Calculated properties

crystal	space group	case	method	remark	result
SrAg<sub>4</sub>AsSb	No. 160	point defect Ag<sub>As</sub><sup>0</sup>, 28-atom cell	DFT-r2SCAN	-	DOS within ~0.4 eV of E<sub>F</sub> 0.213 states/eV per atom
CoNiAl<sub>2</sub>	No. 123	(110) face, 6.1 Å film	WC	doubtful	work function Φ 4.88 eV
wurtzite cadmium sulfide	No. 186	(11-20) face, 8.3 Å film	DFT-PBE	doubtful: it includes the strain energy of another functional's geometry	specific surface energy 0.40 J m⁻²
indium monotelluride (InTe)	No. 160	2D sheet, 1 layer	DFT-r2SCAN	-	conduction band minimum below the vacuum level 3.76 eV
ordered Hf<sub>0.25</sub>Zr<sub>0.75</sub>O<sub>2</sub>	No. 121	-	DFT-PBE	-	calculated band-gap energy 4.16 eV
Al<sub>3</sub>PAs<sub>2</sub>	No. 119	point defect As<sub>Al</sub><sup>0</sup> (next to 4 As), 54-atom cell, from the pure elements	PET-OMat-S (machine-learned potential)	-	E<sub>form</sub> 2.07 eV
ordered Mg<sub>0.5</sub>Zn<sub>0.5</sub>O	No. 51	point defect Mn<sub>Zn</sub>, 1 in 8	optB88-vdW	-	net μ<sub>spin</sub> per cell 4.969 μB; largest local spin magnetic moment μ<sub>spin</sub> 4.346 μB
NaBaPdH<sub>3</sub>	No. 194	-	HSE06@PBE	-	calculated band-gap energy 2.41 eV
NiPd3	Pm-3m	-	DFT-PBEsol	-	ΔH<sub>mix</sub> from the Fm-3m end members Ni and Pd 32.14 meV per atom; polycrystalline Poisson's ratio ν (Hill average) 0.347; longitudinal sound speed in the polycrystalline material 5.090 km s⁻¹; polycrystalline shear wave velocity 2.461 km s⁻¹; Debye temperature from elastic constants 344.7 K
MgIr<sub>2</sub>Si	No. 225	point defect Si<sub>Ir</sub><sup>0</sup>, 32-atom cell	DFT-r2SCAN	-	DOS within ~0.4 eV of E<sub>F</sub> 0.254 states/eV per atom
HfPtS<sub>4</sub>	No. 10	2D sheet, 1 layer	PBE+D3(BJ)	doubtful: the cell's symmetry or starting geometry may have kept it from a lower structure	m<sub>e</sub>* 0.38 mₑ
α-potassium bifluoride	-	-	DFT-PBEsol	-	static dielectric constant 6.0